Calculated properties

ZnIn2S4 (R3m), atomically thin sheet, number of layers: 1 / rVV10 / cleavage energy E_cl 0.53 J/m2
NbTe2 (P-6m2), sheet, 1 layer / r²SCAN+D3(BJ) / cleavage energy E_cl 0.49 J/m2